Computed values

formula; symmetry; system; method; E_vac − E_CBM [eV]
Rb5H3Cl2; C2/m; (100) surface, 6.2 Å film; optB88-vdW; 0.7
Cs1 Lu1 Te2; P6₃/mmc, hexagonal; (112̄0) surface, 8.8 Å film; r2SCAN; 2.3
Al1 F5 V1; Immm, orthorhombic; (001) surface, 11.3 Å film; HSE06; 3.9
InGaAlP3; Cmc21; (110) surface, 11.6 Å film; GAM; 3.6
Ag2 Ge1 Hg1 S3 Se1; Cm, monoclinic; (010) surface, 11.9 Å film; HSE06; 4.8
CsReF6; R-3; (11-20) surface, 8.0 Å film; HSE06; 5.3
ordered In₀.₈Al₀.₂P₀.₂As₀.₈; I4̄m2, tetragonal; (100) surface, 4.2 Å film; LDA; 3.9
In1 N3 Sc1 Y1; Pmmn, orthorhombic; (010) surface, 11.8 Å film; LAK; 2.3